DFT results

Within EAM (force field), orthorhombic Cu5Fe (Cmmm, orthorhombic) is found to have a volume of 11.9 Å³/atom.
triclinic Ag2CuPO4 (P1, triclinic) (-0.8% uniaxial strain along [001]) was studied in hybrid DFT (HSE06), where its lattice constant a equals 4.935 Å, its lattice constant b equals 4.932 Å, its lattice constant c equals 5.430 Å, its density equals 5.881 g/cm³, its mean distance to the nearest neighbour equals 1.785 Å and its shortest distance from Ag to its first shell of neighbours equals 2.326 Å.
Within r2SCAN+D4+SOC, monoclinic C4H9NO4Se (Pc, monoclinic) (+1.6% biaxial strain in the (001) plane, other dimensions held) is found to have a calculated smallest direct gap of 4.368 eV.
rhombohedral Lu6MoO12 (R-3) was studied in hybrid DFT (HSE06), where its calculated smallest direct gap equals 3.725 eV, its shear modulus (Hill average) equals 70.52 GPa, its Young's modulus (Hill average) equals 184.5 GPa, its elastic constant C11 equals 246.4 GPa, its elastic constant C12 equals 130.4 GPa and its elastic constant C13 equals 100.9 GPa.
Within optB86b-vdW, PuIn2 (Cmmm) (remark: not the ground state) is found to have a density of states within about 0.4 eV of the Fermi level of 2.428 states/eV per atom and a largest spin moment on one atom of 5.210 μB.
Within DFT (r2SCAN), tetragonal V5Al4 (I4/mmm, tetragonal) (+0.5% biaxial strain in the (110) plane) is found to have a strain normal to the (110) plane of -0.399 %.
rhombohedral SrLa2SnO6 (R3, rhombohedral) (+2% biaxial strain in the (0001) plane, other dimensions held) was studied in DFT (r2SCAN), where its hole mass (harmonic mean over directions) equals 1.739 m_e, its energy relative to the unstrained cell equals 11.81 meV/atom and its mean in-plane stress, positive in tension equals 6.075 GPa.
Within DFT (PBEsol), MgSc2ZrO (P4/mmm) is found to have a volume of 17.4 Å³/atom.
orthorhombic PtCuAl (Imma, orthorhombic) (at 5 GPa) was studied in EAM (force field) (remark: doubtful: it relaxed to a cell whose proportions differ from the given one's by over 8%), where its volume equals 13.2 Å³/atom.
delafossite AgInO2 (R-3m) was studied in DFT (r2SCAN) (remark: doubtful), where its hole mass (harmonic mean over directions) equals 1.196 m_e.
orthorhombic NaBa2Sr2B3N6 (Fmmm, orthorhombic) was studied in DFT (r2SCAN), where its formation energy equals -1.22 eV/atom.
monoclinic LuCoGaO4 (Cm, monoclinic) was studied in DFT (PBEsol), where its volume equals 11.8 Å³/atom.
tetragonal neodymium cuprate (I4/mmm, tetragonal) (at 3 GPa) was studied in DFT (PBEsol), where its change in volume equals -1.895 %.
Within DFT (PBEsol), trigonal SrCd3Au4 (P3m1, trigonal) is found to have a calculated band gap of 0.00 eV.
cubic CuIn3 (Pm-3m, cubic) was studied in DFT (LDA), where its density of states within about 0.2 eV of the Fermi level equals 0.437 states/eV per atom and its mean Fermi velocity equals 12.71 10⁵ m/s.
monoclinic Y2SSe2 (C2/m, monoclinic) was studied in PET-MAD-S 1.6 (machine-learned potential), where its shear modulus (Hill average) equals 32.95 GPa, its Young's modulus (Hill average) equals 79.49 GPa, its Poisson's ratio (Hill average) equals 0.206, its longitudinal speed of sound in a polycrystal equals 4.491 km/s, its transverse speed of sound in a polycrystal equals 2.732 km/s and its elastic Debye temperature equals 297.1 K.